Simulation summary

Within r²SCAN with HSE06's shift, a-Ga25Ge30Te45 (remark: a learned potential made the glass; this method failed a lab check: Tauc gap, between like materials) is found to have a calculated E_Tauc of 0.736 eV.
amorphous Si57Y17Al14Ti12 oxide was studied in r²SCAN with HSE06's shift (remark: a learned potential made the glass), where its calculated E_Tauc equals 4.79 eV and its refractive index at 633 nm equals 1.660.
Within r²SCAN with HSE06's shift, a-Zr0.84Sc0.16O0.824N0.731 (remark: a learned potential made the glass) is found to have a calculated E_Tauc of 3.06 eV and a refractive index at 633 nm of 2.563.
amorphous 41.8Ta2O5·58.2HfO2 was studied in r²SCAN with HSE06's shift (remark: a learned potential made the glass), where its calculated E_Tauc equals 4.70 eV and its refractive index at 633 nm equals 2.081.
Within r²SCAN with HSE06's shift, a-Ge10Te48Se42 (remark: a learned potential made the glass; this method failed a lab check: Tauc gap, between like materials) is found to have a calculated E_Tauc of 0.918 eV.
Within r²SCAN with HSE06's shift, amorphous 75.8SiO2·16.8Al2O3·7.5B2O3 (remark: a learned potential made the glass) is found to have a calculated E_Tauc of 6.82 eV and a refractive index at 633 nm of 1.498.
Within r²SCAN with HSE06's shift, a-Ge31Si28Te8Se33 (remark: a learned potential made the glass; this method failed a lab check: Tauc gap, between like materials) is found to have a calculated E_Tauc of 0.956 eV.
Within r²SCAN with HSE06's shift, a-(Ta2O5)0.667(SiO2)0.333 (remark: a learned potential made the glass) is found to have a calculated E_Tauc of 4.77 eV and a refractive index at 633 nm of 2.003.
amorphous 48.1Bi2O3·37PbO·14.8TiO2 was studied in r²SCAN with HSE06's shift (remark: a learned potential made the glass), where its calculated E_Tauc equals 2.87 eV and its refractive index at 633 nm equals 2.308.
Within r²SCAN with HSE06's shift, a-Sn8Se92 (remark: a learned potential made the glass; this method failed a lab check: Tauc gap, between like materials) is found to have a calculated E_Tauc of 1.34 eV.
Within r²SCAN with HSE06's shift, amorphous Si14Te86 (remark: a learned potential made the glass; this method failed a lab check: Tauc gap, between like materials) is found to have a calculated E_Tauc of 0.725 eV.
amorphous Al50B50 oxide was studied in r²SCAN with HSE06's shift (remark: a learned potential made the glass), where its calculated E_Tauc equals 6.91 eV and its refractive index at 633 nm equals 1.582.
a-(SiO2)0.969(B2O3)0.031 was studied in r²SCAN with HSE06's shift (remark: a learned potential made the glass), where its calculated E_Tauc equals 8.22 eV and its refractive index at 633 nm equals 1.462.
Within r²SCAN with HSE06's shift, a-In16Ge25Sb20Se39 (remark: a learned potential made the glass; this method failed a lab check: Tauc gap, between like materials) is found to have a calculated E_Tauc of 0.431 eV.
a-Si0.84Sr0.16O0.291N1.033 was studied in r²SCAN with HSE06's shift (remark: a learned potential made the glass), where its calculated E_Tauc equals 4.52 eV and its refractive index at 633 nm equals 1.917.
a-Sn6Sb39Te29Se26 was studied in r²SCAN with HSE06's shift (remark: a learned potential made the glass; this method failed a lab check: Tauc gap, between like materials), where its calculated E_Tauc equals 0.744 eV.
a-Ge10Sb20Se70 (at.%) was studied in r²SCAN with HSE06's shift (remark: a learned potential made the glass; this method failed a lab check: Tauc gap, between like materials), where its calculated E_Tauc equals 1.45 eV.
a-(Ta2O5)0.76(Sc2O3)0.24 was studied in r²SCAN with HSE06's shift (remark: a learned potential made the glass), where its calculated E_Tauc equals 4.57 eV and its refractive index at 633 nm equals 2.144.
Within r²SCAN with HSE06's shift, amorphous 70HfO2·18BaO·12TiO2 (remark: a learned potential made the glass) is found to have a calculated E_Tauc of 4.58 eV and a refractive index at 633 nm of 2.025.
Within r²SCAN with HSE06's shift, amorphous Ge68Pb14La10Ti8 oxide (remark: a learned potential made the glass) is found to have a calculated E_Tauc of 4.42 eV and a refractive index at 633 nm of 1.879.
amorphous 64SiO2·36CaO was studied in r²SCAN with HSE06's shift (remark: a learned potential made the glass), where its calculated E_Tauc equals 6.52 eV and its refractive index at 633 nm equals 1.586.
a-Ge50Si14Se36 was studied in r²SCAN with HSE06's shift (remark: a learned potential made the glass; this method failed a lab check: Tauc gap, between like materials), where its calculated E_Tauc equals 0.743 eV.
amorphous 64.9La2O3·19.8HfO2·9Ta2O5·6.3Y2O3 was studied in r²SCAN with HSE06's shift (remark: a learned potential made the glass), where its calculated E_Tauc equals 5.04 eV and its refractive index at 633 nm equals 2.097.
Within r²SCAN with HSE06's shift, amorphous Sb45Si15Te40 (remark: a learned potential made the glass; this method failed a lab check: Tauc gap, between like materials) is found to have a calculated E_Tauc of 0.580 eV.